DFT results

- regular Hf-O bond near the interface of HfO2/nitrided SiO2 on Si(001), 1.1 Å into the amorphous SiO2 from interface 2, the first interface of SiO2 with HfO2, total charge 0, reaction: Hf-O + HF → Hf-F + H-O: DFT-r2SCAN (remark: one path at one site in one model; may include a change elsewhere in the stack; the end is hardly a minimum; not checked against measurements) energy of the final state relative to the neutral site alone and HF in the gas 1.31 eV